{"formula": "SrTl2", "sg": "P63/mmc, No. 194", "case": "r2SCAN structure", "xc": "PBEsol + Boltzmann transport with a constant mean free path", "remark": "not checked against measurements", "orbital magnetoresistance with the field perpendicular to the current (three-axis average, field × mean free path = 100 T nm) [%]": 3.9, "orbital magnetoresistance with the field perpendicular to the current (three-axis average, field × mean free path = 1000 T nm) [%]": 110, "longitudinal orbital magnetoresistance Δρ/ρ at Bℓ = 100 T nm, averaged over three axes [%]": 1.6, "longitudinal orbital magnetoresistance Δρ/ρ at Bℓ = 1000 T nm, averaged over three axes [%]": 22}
{"formula": "LaIrGe", "sg": "I41md, No. 109", "case": "r2SCAN structure", "xc": "PBEsol + Boltzmann transport with a constant mean free path", "remark": "not checked against measurements", "orbital magnetoresistance with the field perpendicular to the current (three-axis average, field × mean free path = 100 T nm) [%]": 1.4, "orbital magnetoresistance with the field perpendicular to the current (three-axis average, field × mean free path = 1000 T nm) [%]": 37, "longitudinal orbital magnetoresistance Δρ/ρ at Bℓ = 100 T nm, averaged over three axes [%]": 0.52, "longitudinal orbital magnetoresistance Δρ/ρ at Bℓ = 1000 T nm, averaged over three axes [%]": 7.8}
{"formula": "Ta3Ru5B2", "sg": "P4/mbm, No. 127", "case": "r2SCAN structure", "xc": "PBEsol + Boltzmann transport with a constant mean free path", "remark": "not checked against measurements", "orbital magnetoresistance with the field perpendicular to the current (three-axis average, field × mean free path = 100 T nm) [%]": 0.27, "orbital magnetoresistance with the field perpendicular to the current (three-axis average, field × mean free path = 1000 T nm) [%]": 15, "longitudinal orbital magnetoresistance Δρ/ρ at Bℓ = 100 T nm, averaged over three axes [%]": 0.33, "longitudinal orbital magnetoresistance Δρ/ρ at Bℓ = 1000 T nm, averaged over three axes [%]": 26}
{"formula": "V2C", "sg": "Pbcn, No. 60", "case": "r2SCAN structure, axes a < c < b", "xc": "PBEsol + Boltzmann transport with a constant mean free path", "remark": "not checked against measurements", "orbital magnetoresistance with the field perpendicular to the current (three-axis average, field × mean free path = 100 T nm) [%]": 1.8, "orbital magnetoresistance with the field perpendicular to the current (three-axis average, field × mean free path = 1000 T nm) [%]": 61, "longitudinal orbital magnetoresistance Δρ/ρ at Bℓ = 100 T nm, averaged over three axes [%]": 0.86, "longitudinal orbital magnetoresistance Δρ/ρ at Bℓ = 1000 T nm, averaged over three axes [%]": 22}
{"formula": "cubic CsAuCl3", "case": "r2SCAN structure", "xc": "PBEsol + Boltzmann transport with a constant mean free path", "remark": "not checked against measurements; without dispersion, so weakly bound layers or chains may lie too far apart", "orbital magnetoresistance with the field perpendicular to the current (three-axis average, field × mean free path = 100 T nm) [%]": 0.51, "orbital magnetoresistance with the field perpendicular to the current (three-axis average, field × mean free path = 1000 T nm) [%]": 22, "longitudinal orbital magnetoresistance Δρ/ρ at Bℓ = 100 T nm, averaged over three axes [%]": 0.17, "longitudinal orbital magnetoresistance Δρ/ρ at Bℓ = 1000 T nm, averaged over three axes [%]": 2.7}
{"formula": "Ba2MgIr4Ge4", "sg": "Cmcm, No. 63", "case": "r2SCAN structure, axes b < a < c", "xc": "PBEsol + Boltzmann transport with a constant mean free path", "remark": "not checked against measurements", "orbital magnetoresistance with the field perpendicular to the current (three-axis average, field × mean free path = 100 T nm) [%]": 3.6, "orbital magnetoresistance with the field perpendicular to the current (three-axis average, field × mean free path = 1000 T nm) [%]": 99, "longitudinal orbital magnetoresistance Δρ/ρ at Bℓ = 100 T nm, averaged over three axes [%]": 2.1, "longitudinal orbital magnetoresistance Δρ/ρ at Bℓ = 1000 T nm, averaged over three axes [%]": 34}
{"formula": "Rh3Te8", "sg": "R-3", "case": "r2SCAN structure", "xc": "LAK + Boltzmann transport with a constant mean free path", "remark": "not checked against measurements; without dispersion, so weakly bound layers or chains may lie too far apart", "orbital magnetoresistance with the field perpendicular to the current (three-axis average, field × mean free path = 100 T nm) [%]": 0.50, "orbital magnetoresistance with the field perpendicular to the current (three-axis average, field × mean free path = 1000 T nm) [%]": 21, "longitudinal orbital magnetoresistance Δρ/ρ at Bℓ = 100 T nm, averaged over three axes [%]": 0.32, "longitudinal orbital magnetoresistance Δρ/ρ at Bℓ = 1000 T nm, averaged over three axes [%]": 7.4}
{"formula": "LuAlB4", "sg": "Pbam", "case": "r2SCAN structure, axes c < a < b", "xc": "HSE06 + Boltzmann transport with a constant mean free path", "remark": "not checked against measurements", "orbital magnetoresistance with the field perpendicular to the current (three-axis average, field × mean free path = 100 T nm) [%]": 4.4, "orbital magnetoresistance with the field perpendicular to the current (three-axis average, field × mean free path = 1000 T nm) [%]": 71, "longitudinal orbital magnetoresistance Δρ/ρ at Bℓ = 100 T nm, averaged over three axes [%]": 2.2, "longitudinal orbital magnetoresistance Δρ/ρ at Bℓ = 1000 T nm, averaged over three axes [%]": 23}
{"formula": "LaPd2Ga", "sg": "Pnma, No. 62", "case": "r2SCAN structure, axes c < b < a", "xc": "LAK + Boltzmann transport with a constant mean free path", "remark": "not checked against measurements", "orbital magnetoresistance with the field perpendicular to the current (three-axis average, field × mean free path = 100 T nm) [%]": 3.1, "orbital magnetoresistance with the field perpendicular to the current (three-axis average, field × mean free path = 1000 T nm) [%]": 75, "longitudinal orbital magnetoresistance Δρ/ρ at Bℓ = 100 T nm, averaged over three axes [%]": 1.2, "longitudinal orbital magnetoresistance Δρ/ρ at Bℓ = 1000 T nm, averaged over three axes [%]": 24}
{"formula": "antiperovskite Ti3AlN", "case": "r2SCAN structure", "xc": "PBEsol + Boltzmann transport with a constant mean free path", "remark": "not checked against measurements; the lattice has imaginary phonons at 295 K in one or more functionals", "orbital magnetoresistance with the field perpendicular to the current (three-axis average, field × mean free path = 100 T nm) [%]": 2.7, "orbital magnetoresistance with the field perpendicular to the current (three-axis average, field × mean free path = 1000 T nm) [%]": 82, "longitudinal orbital magnetoresistance Δρ/ρ at Bℓ = 100 T nm, averaged over three axes [%]": 1.4, "longitudinal orbital magnetoresistance Δρ/ρ at Bℓ = 1000 T nm, averaged over three axes [%]": 20}
{"formula": "low-temperature covellite (CuS)", "case": "r2SCAN structure, axes a < b < c", "xc": "r2SCAN + Boltzmann transport with a constant mean free path", "remark": "not checked against measurements", "orbital magnetoresistance with the field perpendicular to the current (three-axis average, field × mean free path = 100 T nm) [%]": 0.78, "orbital magnetoresistance with the field perpendicular to the current (three-axis average, field × mean free path = 1000 T nm) [%]": 28, "longitudinal orbital magnetoresistance Δρ/ρ at Bℓ = 100 T nm, averaged over three axes [%]": 0.55, "longitudinal orbital magnetoresistance Δρ/ρ at Bℓ = 1000 T nm, averaged over three axes [%]": 6.1}
{"formula": "W3Ni2N", "sg": "P4132", "case": "r2SCAN structure", "xc": "LAK + Boltzmann transport with a constant mean free path", "remark": "not checked against measurements", "orbital magnetoresistance with the field perpendicular to the current (three-axis average, field × mean free path = 100 T nm) [%]": 2.3, "orbital magnetoresistance with the field perpendicular to the current (three-axis average, field × mean free path = 1000 T nm) [%]": 68, "longitudinal orbital magnetoresistance Δρ/ρ at Bℓ = 100 T nm, averaged over three axes [%]": 1.4, "longitudinal orbital magnetoresistance Δρ/ρ at Bℓ = 1000 T nm, averaged over three axes [%]": 23}